DFT results

1. V3(PO4)4 in #14: r2SCAN+U E_form -2.4 eV atom⁻¹